Co$_{6}$Al$_{5}$Ga$_{3}$ [Pm] was studied in MACE-MPA-0 (machine-learned potential), where its energy of mixing from Co3Ga4 and Co3Al4 in the R-3m structure equals -5.289 meV/atom.
Co$_{6}$Al$_{7}$Ga [Pm] was studied in HISS (remark: doubtful: it includes the strain energy of another functional's geometry), where its energy of mixing from Co3Ga4 and Co3Al4 in the R-3m structure equals -9.646 meV/atom.
Co$_{6}$Al$_{3}$Ga$_{5}$ [Pm] was studied in N12 (remark: doubtful: it includes the strain energy of another functional's geometry), where its energy of mixing from Co3Ga4 and Co3Al4 in the R-3m structure equals -1.776 meV/atom.